First-principles data

Zr₃Pt₄ (R3̄) | r²SCAN | shear modulus: 38.4 GPa | Young's modulus: 108 GPa | Poisson ratio: 0.40 | density: 13.8 g/cm³ | hydrostatic bulk modulus: 188 GPa | universal anisotropy index: 0.59
KAgNpS₃ (Cmcm) | r²SCAN | shear modulus: 19.2 GPa | Young's modulus: 48.2 GPa | Poisson ratio: 0.26 | density: 5.28 g/cm³ | hydrostatic bulk modulus: 29.4 GPa | universal anisotropy index: 3.0